Calculated properties

formula, symmetry, case, method, remark, result
otherwise H-covered Si(001)-2×1, -, "reaction SiH2Cl2(g) → SiHCl2* + H* (dissociative adsorption) at the two atoms of one dimer (bare Ge and bare Ge), 2.36 nm² cell", ωB97M-V//r2SCAN+rVV10, not checked against measurements, adsorption energy before reaction (negative if bound) -0.55 eV; energy change on going from the separated reactants to the product -2.05 eV
gaseous Sc(OH)3, -, name: trihydroxoscandium, ωB97X-D3(BJ), -, charge on the Sc atom from Hirshfeld population analysis (HPA) 0.85 e; net Hirshfeld charge per coordinated OH group -0.28 e
pentatitanium trisilicide (Ti5Si3), "P6_3/mcm, hexagonal", "solute Ni atoms, rich limits set by the pure elements or spontaneous vacancies, ignoring other compounds", optB86b-vdW on r2SCAN geometries, not checked against measurements; a lower electronic state may exist, "activation energy for interstitial diffusion at equilibrium under Ti-rich conditions, referenced to the most stable site 1.04 eV; activation energy for interstitial diffusion at equilibrium under Si-rich conditions, referenced to the most stable site 0.91 eV"
alpha-silicon nitride, "P31c, trigonal", "Zr-on-Si substitution, on the 6c site with 4 N neighbours at a mean 1.74 Å", HSE, a further charge may be stable; the carriers may be the host's own; a charge may not be stable, minimum stable charge q_min -4 e
non-crystalline InGaZnO4, -, "O atom (neighbours Ga at 1.87 Å (which has 4 O), Zn at 1.90 Å (4 O), In at 2.10 Å (5 O)), defect-free, quenched sample 2", r²SCAN, not checked against measurements; a learned potential made the glass, O 1s XPS binding energy shift (initial-state approximation) referenced to the mean of all O sites in the defect-free film -0.21 eV
"MgCp2 adsorbed on Ge(100)-(2×1), with one H on each dimer atom", -, "coverage 0.78 per nm², intact", rev-vdW-DF2//r2SCAN+rVV10, not checked against measurements, "E_slab+ads − E_slab − E_ads,free -0.46 eV"
wurtzite GaN, P63mc, "Ag on Ga's site, net spin 2 μB at charge 0 and 1 μB at charge -1", HISS + one-dimensional multiphonon theory with HSE06 coupling, "from an extrapolated curve; other routes probably dominate; such values missed their lab check badly, and real capture can be far faster", "hole capture cross-section σ_p at 300 K via direct multiphonon emission, defect charge q = -1 before capture 2.1e-18 cm²"
"antipolar orthorhombic (Pbca) HfO2 with Zr on 50% of the cation sites, with the dopants filling adjacent cation planes in turn, normal to the polar phase's c axis", -, "stress-free, Hf16Zr16O64 cell", r2SCAN+rVV10, -, effective coordination number (ECN) of Zr 6.8; mean interatomic distance from Zr to its bonded neighbors 2.147 Å; effective coordination number (ECN) of Hf 6.9; mean interatomic distance from Hf to its bonded neighbors 2.136 Å; effective coordination number (ECN) of O 3.5; mean interatomic distance from O to its bonded neighbors 2.140 Å